DFT results

low-density a-InGaZnO$_{4}$ model with ρ = 5.24 g·cm⁻³, O atom (neighbours Ga at 1.87 Å (which has 3 O), In at 2.11 Å (4 O), In at 2.22 Å (4 O); 2.26 Å from the defect) at an O vacancy holding one H (charge +1; as H on metal; the missing O was bonded to 1 In, 1 Ga and 1 Zn; nearest metals Ga at 1.6 Å, Zn at 2.1 Å, In at 2.5 Å, Zn at 3.0 Å and In at 3.6 Å)
functional: LAK ΔSCF on r2SCAN geometries
remark: not checked against measurements; a learned potential made the glass; without the cell's charged background, about 0.2 eV higher per unit of positive charge
O 1s chemical shift in binding energy, referenced to the average of all O sites in the defect-free film: 0.29 eV